NaCl-type LaP: calculated and measured properties

Lattice constant a
- expt.: 6.01 Å (rock-salt)
- expt.: 6.02 Å (cubic)
- calculated, BEEF-vdW: 6.068 Å
- calculated, PBE0: 6.055 Å
- calculated, r2SCAN+rVV10: 6.05 Å
- calculated, GGA-PBE: 6.049 Å
- calculated, HSE06+D3: 5.957 Å
- calculated, GGA-PBEsol: 5.978 Å
- calculated, DFT-LDA: 5.939 Å
- calculated, revPBE+D3: 5.963 Å
- calculated, r2SCAN meta-GGA: 6.071 Å
- calculated, HSE06 hybrid DFT: 6.054 Å
- calculated, r2SCAN0: 6.071 Å
- calculated, rev-vdW-DF2: 6.021 Å
- calculated, B3LYP: 6.133 Å
- calculated, RPBE: 6.101 Å